Simulation summary

Mg_i in diamond cubic Si (charge +1, spin 1/2, about Td symmetry, nucleus: Mg with 10 Si at 2.50 to 2.78 Å, part of the defect and with the most spin) was studied in PBEsol on HSE06 geometries (remark: probably depends on the cell's size; sensitive to the k-mesh), where its magnesium-25 quadrupole coupling constant eQV_zz/h equals 0.00 MHz and its ∫(ρ↑ − ρ↓) dV over the atom's Voronoi cell equals 0.081 electrons.

Within rev-vdW-DF2//r²SCAN+rVV10, the reaction SiH3* → SiH2* + H* (decomposition of an adsorbed fragment; the group's H moves to a surface Si atom that is three or more bonds from its site) at the two atoms of one dimer (Si-SiH3 and Si-H) on otherwise clean Si(001)-(2×1) with one subsurface Ge atom directly below the reaction site (periodic surface cell, 2.36 nm²) (remark: not checked against measurements; a bare dimer is flat rather than buckled in some state) is found to have a ΔrE of 0.75 eV and a reaction energy for forming the product at the most favourable site found of -0.83 eV.

Within RPBE on r²SCAN geometries, titanium diffusion via vacancies in IrO2 (P42/mnm, tetragonal) (at an Ir lattice site with a paired Ir vacancy, rich limits bounded by the pure elements or by spontaneously forming vacancies, no competing compounds included) (remark: the same calculation in r2SCAN missed its lab check; a lower path may be missing; diffusion in real samples may be far faster) is found to have an activation energy of diffusion with equilibrium vacancies, Ir-rich of 6.24 eV and an activation energy of diffusion with equilibrium vacancies, O-rich of 4.42 eV.

Within LAK on r²SCAN geometries, Si_Mg-doped MgZnO2 (Pmc21) at 6.25% site fraction, 1.3×10²¹ Si/cm³ (ordered alloy supercell, periodic charge-neutral doping, pristine r2SCAN lattice constants, SOC not included) (remark: the same calculation in HSE06 missed its lab check) is found to have a Fermi level position with respect to the valence band edge (EF − Ev) of 4.244 eV, an absorption-edge blueshift of 1.416 eV, an electron optical effective mass of 0.610 mₑ and a bare free-carrier plasmon energy of 2.45 eV.

Within r²SCAN on HSE06 geometries, the Ti_Zr–Hf_Zr pair in monoclinic ZrO2 (P21/c, monoclinic) (charge -2, spin 1, about C1 symmetry, nucleus: O with 2 Zr at 1.98 to 2.08 Å and 1 Ti at 2.15 Å, 2.15 Å from the atom with the most spin) (remark: in a test radical the isotropic part was over 25% off the all-electron value) is found to have an isotropic hyperfine parameter a for ¹⁷O of 0.55 MHz and a ¹⁷O anisotropic HFCC A_aniso (A∥ = A_iso + 2A_aniso) of 0.43 MHz.

Within rev-vdW-DF2, the reaction SiF* → F* + Si* on Si-terminated NbSi2(10-12) precovered with 13.7 Si per nm² (cell cross-section 1.53 nm^2) (remark: this method missed its lab check on clean surfaces' barriers; the layer has a lower arrangement that the search missed; the surface itself rearranges) is found to have a difference in gas-referenced transition-state energy between the covered and clean surfaces (covered − clean) of -0.26 eV.

An O atom (neighbours Zn at 1.96 Å (which has 4 O), Zn at 1.97 Å (3 O), Zn at 2.05 Å (4 O), Zn at 2.09 Å (4 O); 2.95 Å from the defect) at an O vacancy (charge 0; the missing O was bonded to 2 Ga and 1 Zn; nearest metals Ga at 1.6 Å, Ga at 1.8 Å, Zn at 2.5 Å, Zn at 3.0 Å and Zn at 3.4 Å) in amorphous Ga-Zn-O with Ga:Zn = 1:5 (broadening of 1 eV, energy axis shifted so the ZnO peak matches experiment) was studied in r²SCAN with a full core hole (remark: such values missed their lab check; a learned potential made the glass), where its onset energy of the oxygen K-edge NEXAFS spectrum at the 0.25 Mb level equals 531.66 eV, its normalized first moment of the O K-edge XAS spectrum over 528–548 eV equals 538.80 eV, its O K-edge XAS peak position (1st of 3 peaks) equals 533.5 eV, its position of the 2nd of 3 oxygen K-edge absorption peaks equals 539.0 eV and its energy of the 3rd of 3 peaks in the O K-edge XAS spectrum equals 544.2 eV.

Within DFT (r2SCAN), interstitial H next to interstitial O in HfO2 (Pca21) (charge -1, at a 3-fold site of O, C1 symmetry, local vibrational mode: the highest of 3, mainly a stretch of O-H) (remark: rough, as the stretch pulls hard on its neighbours) is found to have a H→D isotope shift of the defect's harmonic vibrational frequency of -893.2 cm-1, a ratio of harmonic wavenumbers before and after replacing the H atom in the defect with deuterium of 1.375 and a harmonic wavenumber shift Δν on substituting ¹⁸O for ¹⁶O at the defect's oxygen site of -10.3 cm-1.

a proton bonded to a lattice O at the 180° DW on (110) in tetragonal PbTiO3 (under SrTiO3 epitaxial constraint on a and b, charge state +1, defect at (0.5, 0.5, 0) in paraelectric-cell coordinates, wall area per defect 91 Å²) was studied in r²SCAN+rVV10 (remark: not checked against measurements; uncorrected for its images' field, which can attract the wall), where its Ea for the wall step through the defect, easier direction equals 0.045 eV, its energy barrier for the domain wall to step through the defect in the harder direction equals 0.047 eV, its highest overall energy barrier for domain-wall motion past the defect in the easier direction equals 0.515 eV and its ΔE_barrier for the DW to pass the defect, overall, harder direction equals 0.516 eV.

An In atom (with a share of the trapped electrons; neighbours O at 2.13, 2.29 and 2.35 Å; nearest metal Zn at 2.95 Å; 1.5 Å from the defect) at an O vacancy (charge 0; the missing O was bonded to 2 In and 2 Zn; nearest metals In at 1.5 Å, Zn at 2.0 Å, In at 2.5 Å, Zn at 2.5 Å and Zn at 3.3 Å) in amorphous In-Zn-O with In:Zn = 1:5 was studied in LAK ΔSCF on r²SCAN geometries (remark: not checked against measurements; a learned potential made the glass; includes a lasting rearrangement of the glass), where its In 3d BE shift vs. mean In BE of the defect-free film equals -0.03 eV.

the reaction Al(Me-amd)(C2H5)* → Al(Me-amd)* + C2H5* on Al/Cu-terminated θ-CuAl2(101) (Me-amd: N,N'-dimethylacetamidinate) was studied in harmonic transition-state theory on RPBE//rev-vdW-DF2, where its log₁₀ of the forward rate constant kf (s⁻¹) at 200 °C equals 8.8, its log₁₀ of the forward rate constant kf (s⁻¹) at 300 °C equals 9.6, its log₁₀ of the forward rate constant kf (s⁻¹) at 400 °C equals 10.1 and its log10 kb (s⁻¹ per site, unit coverages) at 300 °C equals 10.7.

The reaction PH* → P* + H* (decomposition of an adsorbed fragment; the group's H moves to a surface Ge atom that is two bonds from its site) bridging the two atoms of one dimer (Ge and Ge) on otherwise clean Ge(001)-2×1 (2.56 nm² cell) was studied in r²SCAN+rVV10 (remark: this method missed its lab check on barriers; other bonds change too; the surface rearranged as it relaxed), where its activation energy equals 1.24 eV and its reverse reaction barrier equals 0.61 eV.

An O atom (bonded to 2 In and 2 Zn; 2.70 Å from the defect) at an O vacancy holding one H (charge +1; as H on metal; the missing O was bonded to 2 In and 2 Zn; nearest metals Zn at 2.2 Å, Zn at 2.3 Å, In at 2.3 Å, In at 2.6 Å and In at 3.0 Å) in amorphous In-Zn-O with In:Zn = 2:1 was studied in LAK on r²SCAN geometries (remark: such values missed their lab check; a learned potential made the glass), where its ¹⁷O quadrupolar coupling constant C_Q equals -2.77 MHz.

An In atom (bonded to 7 O at 2.10 to 2.62 Å) in non-crystalline In–Ga–Zn oxide with [In]:[Ga]:[Zn] = 3:2:1 (melt-quench model no. 4, without defects) was studied in DFT (r2SCAN) (remark: such values missed their lab check, which had only other elements; a learned potential made the glass), where its indium-115 quadrupolar coupling C_Q equals -319 MHz and its asymmetry parameter η of the electric field gradient tensor equals 0.75.

Zr on Si's site in Ni2Si (Pnma) was studied in DFT (r2SCAN), where its net Bader charge of zirconium equals 1.54 e, its Zr site moment, m(Zr) equals 0 μ_B, its defect relaxation volume equals 10.9 Å3, its shortest Zr-Ni interatomic distance equals 2.45 angstrom and its shortest Zr-Si interatomic distance equals 3.02 angstrom.

Ca_Sn in cassiterite (SnO2) (charge -1, spin 1/2, about Cs symmetry, nucleus: Ca with 6 O at 2.19 to 2.37 Å, part of the defect, 2.37 Å from the atom with the most spin) was studied in r²SCAN on HSE06 geometries (remark: the isotropic part lacks core polarization), where its ⁴³Ca Fermi contact coupling equals 2.63 MHz and its anisotropic ⁴³Ca hyperfine constant b (A∥ = a + 2b) equals -0.06 MHz.

Within DFT (r2SCAN), bismuth diffusion via vacancies in MoSi2 (I4/mmm, tetragonal) (Si-site substitutional–vacancy pair, vacancy also on the Si site) is found to have a net atomic charge of Bi from Bader analysis, lowest-energy state of -0.03 e, a magnetic moment of the bismuth atom in the minimum-energy configuration of 0 μ_B, a relaxation volume in the lowest-energy state of 9.9 Å3, a minimum Bi-Mo distance in the ground state of 2.67 angstrom and a minimum Bi-Si distance in the ground state of 2.82 angstrom.

Within DFT (r2SCAN), TaSi2 (P6222, hexagonal) (C40 phase, pure shear stress on the (0001) plane in the [-12-10] direction) is found to have a stored elastic energy under 20% shear deformation of 237.7 meV per atom, a stored elastic energy under 20.5% shear deformation of 248.3 meV per atom, a stored elastic energy under 21% shear deformation of 257.9 meV per atom, a stored elastic energy under 21.4% shear deformation of 266.6 meV per atom, a stored elastic energy under 21.9% shear deformation of 274.4 meV per atom and a stored elastic energy under 22.8% shear deformation of 283.1 meV per atom.

Within DFT (r2SCAN), O interstitial in 4:1:1 (In:Ga:Zn) amorphous In-Ga-Zn oxide (charge -2, as an oxide ion, with O bonded to Ga at 1.91 Å, In at 2.12 Å, Ga at 2.24 Å, In at 2.25 Å) (remark: a learned potential made the glass) is found to have a highest harmonic wavenumber of the defect with the host atoms frozen of 553 cm-1 and an AIM charge q(O) of that atom of -1.31 e.

a V adatom on Rh(110) was studied in transition-state theory on RPBE with PBEsol's prefactor (remark: the same calculation in r2SCAN+rVV10 missed its lab check on barriers; the adatom is metastable, as it's lower once it enters or rearranges the surface; functionals disagree on its spin; the prefactor is assumed, and may be tenfold off; only a scale, as the barrier is under 3 kT), where its adatom-surface atom exchange rate per path at 400 °C equals 1.1e+11 s⁻¹.

Within DD-PBE0 on HSE06 geometries, Co_Hf in ZrHfO4 (Pc, monoclinic) (polar orthorhombic phase, Hf and Zr in alternate (001) planes, charge -3, spin 1, about C1 symmetry, nucleus: O with 1 Hf at 2.08 Å, 2 Zr at 2.11 to 2.17 Å and 1 Co at 2.35 Å, 2.35 Å from the atom with the most spin) is found to have an isotropic hyperfine parameter a for ¹⁷O of -11.6 MHz, a ¹⁷O anisotropic HFCC A_aniso (A∥ = A_iso + 2A_aniso) of -2.19 MHz, a ¹⁷O quadrupolar coupling constant CQ of 1.28 MHz and a ∫(ρ↑ − ρ↓) dV over the atom's Voronoi cell of 0.016 electrons.

Within r²SCAN+rVV10 with HSE06 band edges, Cr_i in 2H-MoSe2 (P63/mmc, hexagonal) (remark: a lower state may be missing; a further charge may be stable) is found to have a lowest value of q among the stable charge states of 0.00 e.

Within r²SCAN-D4//ωB97X-D3(BJ), the reactant complex of the gas-phase ligand exchange PtH2(MeCp)(CH3) + AlH3 → PtH3(MeCp) + AlH2(CH3) (singlet) (remark: not checked against measurements) is found to have a ΔH(298 K) relative to separated reactants of -62.8 kJ/mol.

Within r²SCAN+rVV10, a surface Ti atom (bonded to 8 Si, and to Si of the adsorbate; level with the adsorbate-free surface's top heavy atom; one of 2 alike) beside reacted SiI4 (split into Si (on Si and Ti) and 4 × I (on Ti)) on pristine C54 TiSi2(001) (surface coverage 0.64 nm⁻²) (remark: the thin slab distorts; the surface is metastable, as it has a lower form; other products may be lower) is found to have a length of the shortest titanium–silicon bond of 2.54 angstrom, a Ti-Si bond length (max) of 2.89 angstrom and a Ti–Si bond length to the adsorbate of 2.86 angstrom.